Calculated properties

clean Mo(110) surface, C atom (in C6H18N3Ti; bonded to 3 H and N; C-N 1.44 Å) of the adsorbed product of the step Ti(NMe2)4 → Ti(NMe2)3* + NMe2*, surface concentration Γ = 0.89 nm⁻² by r2SCAN on r2SCAN+rVV10 geometries (remark: the product may have lower forms) => Bader charge of C (ground state) 0.43 e
OH-terminated m-HfO$_2$($\bar{1}$11) (terminal OH: 2.3 nm⁻², bridging OH: 2.3 nm⁻²), C atom (in C6H18HfN3O3; bonded to 3 H and N; one of 5 alike) of the adsorbed product of the step O-Hf(NMe2)3* + O3 → O-Hf(NMe2)2(NMeCH2-OOOH)* (earlier: Hf(NMe2)4 binds at O-H and loses NMe2 as HNMe2), surface concentration Γ = 0.76 nm⁻² by r2SCAN on r2SCAN+rVV10 geometries (remark: the product may have lower forms) => Bader charge of C (ground state) 0.33 e, Bader charge of C (with the core hole, counting its charge) -0.78 e, adsorbate's gain of Bader electrons with the core hole (which overstates the charge transfer) 0.16, range of the initial-state C 1s shifts over the like atoms (highest less lowest) 0.56 eV
gaseous bis(N,N'-diisopropylacetamidinato)magnesium (Mg(iPr-amd)2), C atom (bonded to H, N and 2 C; one of 4 alike), one molecule in free space by r2SCAN on r2SCAN+rVV10 geometries => Bader charge of C (ground state) 0.45 e, Bader charge of C (with the core hole, counting its charge) -0.70 e
gaseous (allyl)(cyclopentadienyl)palladium (PdCp(allyl)), C atom (bonded to 2 H, C and Pd; one of 2 alike), one molecule in free space by r2SCAN on r2SCAN+rVV10 geometries => Bader charge of C (ground state) -0.07 e, Bader charge of C (with the core hole, counting its charge) -1.15 e